{"compound": "gaseous SiI(NMe2)3⁻", "system": "doublet, anion of: tris(dimethylamino)iodosilane", "method": "ωB97X-D3(BJ)", "remark": "the ion is at best metastable", "highest Hirshfeld spin population of any NMe2 group": 0.12}